Computed values

r²SCAN+rVV10 gives germanium-tellurium-selenium glass (14 at.% Ge, 73 at.% Te and 13 at.% Se) (remark: a learned potential made the glass) a density of 5.40 g/cc.
r²SCAN+rVV10 gives Mg-doped In2O3 glass (9 cation % Mg) (remark: a learned potential made the glass) a density of 6.704 g/cc, a tensile modulus of 120.684 GPa, a ⟨CN_cation⟩ of 5.625, an average bond length of 2.155 Å and an energy of formation ΔE_f of -1.860 eV/atom.
r²SCAN+rVV10 gives Si34.3Ca7.5O22.1N36.1 glass (remark: a learned potential made the glass) a density of 2.870 g/cc, a tensile modulus of 144.917 GPa, a ⟨CN_cation⟩ of 4.402, an average bond length of 1.915 Å and an energy of formation ΔE_f of -1.809 eV/atom.
a learned potential predicts that Si23Ta9.5Al4O38.7N24.7 glass has a density of 4.241 g/cc, a number density of 74.223 atoms/nm³ and a ⟨CN_cation⟩ of 4.293.